Compound, Space group, Method, E_f [eV atom⁻¹]
Mg3S2Se, R3m, MACE-MPA-0 (machine-learned potential), -1.36